Computed values

rhombohedral Al₅BN₆ (R3, #146), neutral vacancy on the aluminum sublattice (site 2 of 3), 48-atom supercell, referenced to the pure elements by SevenNet-0 (machine-learned potential) => defect formation energy 8.48 eV
trigonal InAl₂Sb₃(112̄0) surface (P3m1, #156), film 6.7 angstroms in thickness by PET-MAD-S 1.6+D3(BJ) (machine-learned potential) => surface energy γ 0.70 J/m^2